Computed values

formula & functional & remark & standard deviation over sites of the transition level (+1/-1) [eV] & standard deviation over sites of the transition level (+1/-1, after any downhill hop at each charge) [eV] \\
\hline
single H atom trapped in an O vacancy in low-density amorphous InGaZnO$_4$ (5.24 g cm⁻³) & DD-PBE0 & a learned potential made the glass; not checked against measurements; some of its traps are shallow in r2SCAN, and may ionise in a larger cell & 0.25 & 0.25 \\